First-principles data

We ran r2SCAN on BaMn2O4 (barium manganese oxide) in Pbcn and found that its density is 5.24 g/cm³, its energy above competing phases is 3 meV/atom and its cohesive energy is 5.25 eV/atom.